formula; system; theory; remark; transition-state destabilization relative to the clean surface, both energies referenced to the gas (positive = less stable) [eV]
reaction SiH3CH3* → CH3* + SiH3* on Ni/Si-terminated NiSi(111) precovered with 5.2 CH3 per nm²; 1.16 nm² of surface per periodic cell; RPBE//rev-vdW-DF2; "the barrier may be too high, as the path starts above the reactants' lowest state; the layer rearranges into a higher form than its reference, and a lower one may exist; the clean surface was searched harder than the layer; it binds differently on the clean surface"; 0.94